Calculated properties

PBEsol ΔSCF on r2SCAN geometries predicts that a C dopant on an O site in m-ZrO2 (charge -2, on the O site with 4 Zr at 2.15 to 2.27 Å, atom: Zr with 6 O at 2.09 to 2.30 Å and 1 C at 2.12 Å, 2.1 Å from the defect) (remark: such values missed their lab check, which had only other elements) has a Zr 3d BE shift vs. pristine crystal of -1.38 eV.